Computed values

Compound  Case  Theory  Remark  Activation barrier from the separately adsorbed reactants [eV]
protonation of adsorbed acac by HCOOH* to form Hacac* and HCOO* on Ru(10$\bar{1}$5)  Hacac: acetylacetone (enol), acac: acetylacetonate  rev-vdW-DF2  this method missed its lab check; the barrier may be too low, as DFT didn't follow the whole path  0.32
elementary step HCOOH* + Cl* ⟶ HCOO* + HCl* on Cl-precovered Mo(110) at 5.3 Cl per nm²  supercell area of 1.12 nm²  r2SCAN+rVV10//rev-vdW-DF2  the same calculation in rev-vdW-DF2 missed its lab check on clean surfaces' barriers; the layer rearranges into a higher form than its reference, and a lower one may exist; only an estimate, as no saddle converged  0.95